When FeCo3S8 [R-3] (biaxially strained by +1% in the (0001) plane) is calculated with HSEsol, the max. atomic spin moment ms is 1.050 Bohr magnetons.

When MnNiF4 [Cmmm] is calculated with LDA+U, the max. atomic spin moment ms is 4.524 Bohr magnetons.

When Li4NbO4 [I4/m] (at 8 GPa) is calculated with PET-OMAD-S (machine-learned potential), the V/N is 9.7 Å³ per atom.

When NbSn3S8 [R-3m] is calculated with PBE, the arithmetic mean of the Voigt and Reuss shear moduli is 19.88 GPa, the E_Hill is 50.22 GPa, the single-crystal elastic constant C11 is 57.26 GPa, the single-crystal elastic constant C12 is 23.02 GPa, the single-crystal elastic constant C13 is 18.48 GPa and the single-crystal elastic constant C33 is 87.43 GPa.